First-principles data

We ran DFT (PBE) on N_C (next to 3 Si and 1 Ta) in TaSiC2 (space group P3m1) (doped with 5.56% nitrogen, biaxially strained by +4.5% in the ordered crystal's own (0001) plane) and found that its lattice constant a is 3.365 Å, its lattice constant c is 5.415 Å, its mean distance from the doped site to its 4 nearest neighbours is 2.077 Å and its change in volume per atom is 0.258 %.

We ran DFT-LDA on a nanosheet of Ga2TeSe and found that its energy of formation is -0.4 eV per atom.

We ran DFT (PBEsol) on the Pd4S(100) surface (space group P-421c) (10.2 Å thick) and found that its work function is 4.9 eV.

In the lab, ZnSe0.5Te0.5 (alloy, F-43m) shows a band gap of 2.12 eV. When Zn2TeSe (space group P-4m2) is calculated with HSE06@PBE, the calculated widest gap near the Fermi level is 1.876 eV and the calculated gap between filled and empty levels is 1.876 eV.

When the BiCu(11-20) surface (space group P63/mmc) (4.4 Å thick) is calculated with r2SCAN meta-GGA, the surface energy is 0.5 J/m².

When the (010) surface of IrRhPd2 (space group C2/m) (8.1 Å film) is calculated with DFT-LDA, the work function is 4.9 eV.

When ScAlN2 (space group R-3m) is calculated with DFT (PBE), the highest zone-centre vibration of the computed cell is 668.0 cm⁻¹.

When V_K[0] in B1 KCl (32-atom host supercell) is calculated with DFT (PBE), the mean outward shift of the defect site's first shell of neighbours is 0.127 Å and the largest shift of a host atom is 0.127 Å.

In the lab, bulk MgSe (zinc blende, F-43m) shows a band gap of 4.05 eV (300 K). We ran r2SCAN meta-GGA on the B4 MgSe(11-20) surface (8.4 Å thick) and found that its calculated smallest direct gap is 3.530 eV.

We ran DFT-LDA on a nanosheet of 3R-ZrCl2 (space group R3m) (2-layer-thick film) and found that its ionization potential is 4.2 eV.

When the PbZnSSe(10-10) surface (space group P63mc) (6.8 Å thick) is calculated with DFT (PBE), the ionization potential is 5.4 eV.

We ran DFT (PBE) on Li_Ta[0] (site 1 of 2) in KLiTa2O6 (space group R3) (30-atom supercell, elemental reference states) (remark: doubtful: it includes the strain energy of another functional's geometry) and found that its defect formation energy is 11.7 eV.

Experiment gives BaTe (cubic, Fm-3m) an electron affinity of 1.43 eV (298 K). We ran HSE06@PBE on the rock-salt BaTe(110) surface (space group Fm-3m) (12.5 Å thick) and found that its electron affinity is 2.4 eV.

We ran DFT (PBE) on the (11-20) surface of Cd2AsBr (space group P3m1) (6.2 Å film) and found that its ionization potential is 5.1 eV.

We ran DFT-LDA on the Pt2AuAg(010) surface (space group C2/m) (7.0 Å thick) and found that its density of states within about 0.2 eV of the Fermi level is 0.754 states/eV per atom.

When PrScAgZn (space group P4mm) is calculated with SevenNet-0 (machine-learned potential) (remark: without LO-TO splitting), the top optical phonon is 147 cm⁻¹.

We ran DFT (PBEsol) on the (010) surface of Ta3CN2 (space group Cm) (5.9 Å film) and found that its work function is 4.4 eV.

We ran MEAM (force field) on the (110) surface of MnCo3 (space group P4/mmm) (5.9 Å film) and found that its surface energy is 1.9 J/m².

We ran DFT (PBE) on the (101) surface of CuO (space group P42/mmc) (5.1 Å film) and found that its mean distance to the nearest neighbour is 1.862 Å, its distance between the film's outermost nuclei is 3.578 Å and its shortest distance between two atoms is 1.834 Å.

We ran DFT-LDA on TiOBr (space group Pmmn) and found that its density of states within about 0.2 eV of the Fermi level is 0.536 states/eV per atom.

We ran PBE+D3(BJ) on H_i[0] in Sn2GeSi (space group P3m1) (biaxially strained by -0.75% in the (0001) plane, supercell of 36 atoms, pure-element chemical potentials) (remark: doubtful: it includes the strain energy of another functional's geometry) and found that its defect formation energy is 1.0 eV.

Experimentally, V2O5 (Pmmn) has an electron affinity of 6.46 eV. When the alpha-V2O5(010) surface (space group Pmmn) (5.8 Å thick) is calculated with DFT (PBEsol), the electron affinity is 5.1 eV.

When In3Al2GaAs3Sb3 (space group P31m) is calculated with DFT (PBEsol), the density of states within about 0.4 eV of the Fermi level is 0.108 states/eV per atom and the energy of mixing from InGaAsSb and InAlAsSb in the P3m1 structure is 1.441 meV/atom.

We ran HSE06@PBE on KGaF4 (space group I-4m2) and found that its calculated widest gap near the Fermi level is 7.667 eV and its calculated gap between filled and empty levels is 7.667 eV.